DFT results

WPd<sub>4</sub>Pt<sub>4</sub> (space group I4/mmm) | DFT (r2SCAN) | avg. Bader charge (W) 1.46 e | avg. Bader charge (Pd) -0.02 e | avg. Bader charge (Pt) -0.35 e
C<sub>10</sub>H<sub>10</sub>N<sub>2</sub>O<sub>4</sub> (space group P-1) | r²SCAN+rVV10 | heat of formation -0.3 eV per atom
C<sub>8</sub>H<sub>11</sub>FN<sub>6</sub>O<sub>7</sub> (space group Cc) | r²SCAN+rVV10 | 2p orbital population per C atom (occupied states) 2.1 | mean energy of the filled carbon 2p states measured from the valence band edge -6.11 eV | 1s orbital population per H atom (occupied states) 0.5 | mean energy of the filled hydrogen 1s states measured from the valence band edge -7.13 eV | 2p orbital population per O atom (occupied states) 4.7 | mean energy of the filled oxygen 2p states measured from the valence band edge -3.38 eV
C<sub>20</sub>H<sub>14</sub>O<sub>2</sub>S<sub>2</sub> (space group C2/c) | r²SCAN+rVV10 | electron DOS mass m<sub>de</sub> 8.8 m_0 | conduction-band effective DOS at 300 K 6.5e+20 cm^-3 | energy difference between the first and second conduction bands 0.00 eV | hole effective mass 14 m_0 | effective hole mass for density of states calculations 9.4 m_0 | 300 K effective density of valence-band states N<sub>V</sub> 7.2e+20 cm^-3
Pd<sub>2</sub>Ag<sub>5</sub>Au<sub>2</sub> (space group P-1) | DFT (r2SCAN) | zz component of the Pd electric-field-gradient tensor in its principal axis system 0.58 ×10²¹ V/m² | Pd quadrupolar asymmetry parameter η<sub>Q</sub> 0.80 | Pd NQCC (absolute value) 9.27 MHz | highest-frequency Pd NQR line 2.53 MHz
double perovskite Ba<sub>2</sub>LuTaO<sub>6</sub> | DFT (r2SCAN) | minimum Ta–O interatomic distance 2.00 angstrom | minimum Lu–O interatomic distance 2.20 angstrom | minimum Ba–O interatomic distance 2.97 angstrom
chalcopyrite AgAlSe<sub>2</sub> | DFT (r2SCAN) | zz component of the Se electric-field-gradient tensor in its principal axis system -11.2 ×10²¹ V/m² | Se quadrupolar asymmetry parameter η<sub>Q</sub> 0.84
BaLaCu2As2 (space group P-3m1) | DFT (r2SCAN) | avg. Bader charge (Ba) 1.27 e | avg. Bader charge (La) 1.53 e | avg. Bader charge (Cu) -0.20 e | avg. Bader charge (As) -1.20 e